Compound; Space group; Functional; Remark; Formation energy [eV per atom]
Co3Zn2Sn; P-3m1; PET-OMat-S (machine-learned potential); -; 0.0
Sr3Rh7Cu2; R-3m; HSE06; -; -0.2
Fe8GaGe2; Immm; PBEsol; doubtful: it relaxed to a cell whose proportions differ from the given one's by over 8%; 0.0
FeCoNi4Zn2C2; I4/mmm; PET-OMat-S (machine-learned potential); -; -0.1
ScGa2AlN4; I-4; RPA@r2SCAN; -; -1.1
In2Zn2O5; P-3m1; LDA; doubtful: it includes the strain energy of another functional's geometry; -1.7
Ti3Co3Si2Ge; P-6; r2SCAN; -; -0.7
K2SiBr6; I4/m; LDA; -; -1.5